{"compound": "monoclinic InAl3O6", "space_group": "#8", "system": "ε_biax = +1% in the (001) plane", "method": "DFT-PBE", "energy relative to the unstrained cell [meV/atom]": 2.167, "mean in-plane stress, positive in tension [GPa]": 3.178}
{"compound": "rhombohedral ScBi2MnO6", "space_group": "#146", "method": "DFT-PBE", "density [g/cm³]": 7.625, "mean distance to the nearest neighbour [Å]": 2.096, "lattice constant a [Å]": 5.691, "lattice constant c [Å]": 14.30, "mean distance from the Mn site to its 6 nearest neighbours [Å]": 2.048}
{"compound": "cubic perovskite yttrium orthoaluminate", "method": "SCAN", "hole mass (harmonic mean over directions) [m_e]": 0.759}
{"compound": "hexagonal Zr6FeTe2", "space_group": "#189", "system": "ε_biax = +3% in the (0001) plane", "method": "DFT-PBE", "strain normal to the (0001) plane [%]": -2.102}
{"compound": "trigonal BeCd3S2Se2", "space_group": "#156", "method": "DFT-PBEsol", "elastic constant C13 [GPa]": 44.80, "elastic constant C33 [GPa]": 123.4, "elastic constant C44 [GPa]": 15.12, "Poisson's ratio (Hill average)": 0.363, "longitudinal speed of sound in a polycrystal [km/s]": 4.098, "transverse speed of sound in a polycrystal [km/s]": 1.901}
{"compound": "Ag2Sb", "space_group": "R-3m", "method": "DFT-PBEsol", "volume [Å³ per atom]": 19.9}
{"compound": "rhombohedral Na3Li2FeF8", "space_group": "#166", "method": "DFT-r2SCAN", "largest spin moment on one atom [μB]": 4.290}
{"compound": "monoclinic Ta5HfC3Si3", "space_group": "#8", "system": "ε_biax = -2% in the (001) plane", "method": "PET-MAD-S 1.6 (machine-learned potential)", "volume [Å³ per atom]": 13.8}